First-principles data

wurtzite AlN (P63mc), Y on Al's site next to Zr on Al's site, charge +1 / r2SCAN / Bader atomic charge at a single Al site (distance to defect centre: 3.8 Å): 2.39 e / q_Bader(Al) averaged over 2 atoms 4.1 Å from the defect center: 2.40 e / Bader atomic charge at a single N site (distance to defect centre: 4.2 Å): -2.39 e / q_Bader(Al) averaged over 2 atoms 4.4 Å from the defect center: 2.40 e / Bader atomic charge at a single Al site (distance to defect centre: 4.6 Å): 2.40 e / Bader atomic charge at a single Al site (distance to defect centre: 6.1 Å): 2.40 e
magnesium oxide, Al–F defect pair (Al_Mg–F_O), charge 0, atom: Al with 5 O at 1.92 to 2.22 Å, part of the defect / r2SCAN / ground-state Bader charge of Al: 1.33 e
rhombohedral LaAlO3 (R-3c), interstitial H next to interstitial H, charge +2, atom: Al with 6 O at 1.82 to 2.03 Å, 2.0 Å from the defect / r2SCAN / ground-state Bader charge of Al: 2.51 e / defect-induced change in the Bader charge on aluminum: -0.01 e
Co(0001) (clean surface), Al atom (bonded to 3 Cl, and to Co of the surface) of intact adsorbed AlCl3, coverage = 1.19/nm2 / r2SCAN on r2SCAN+rVV10 geometries (remark: at best metastable, as a reacted form is lower) / ground-state Bader charge of Al: 2.26 e / Bader charge of Al with the core hole (hole charge included): 1.73 e / core-hole-induced increase in the adsorbate's Bader electron count (overestimates CT): 1.26
Al(111) (clean surface), surface Al atom (bonded to 7 Al, and to O of the adsorbate; 0.2 Å above the adsorbate-free surface's top heavy atom; one of 2 alike) beside intact adsorbed CO2, coverage = 0.91/nm2 / r2SCAN on r2SCAN+rVV10 geometries (remark: at best metastable, as a reacted form is lower) / ground-state Bader charge of Al: 0.69 e / Bader charge of Al with the core hole (hole charge included): -0.55 e
amorphous Al2O3 with 7.2 OH per nm², surface Al atom (bonded to 4 O, and to N of the adsorbate; 1.7 Å below the adsorbate-free surface's top heavy atom) beside intact adsorbed Zr(NEtMe)4, coverage 0.45 per nm² / r2SCAN on r2SCAN+rVV10 geometries (remark: one small patch, and a learned potential made the glass; the surface is metastable, as it has a lower form; at best metastable, as a reacted form is lower; a bond of the surface opens) / ground-state Bader charge of Al: 2.50 e / Bader charge of Al with the core hole (hole charge included): 2.89 e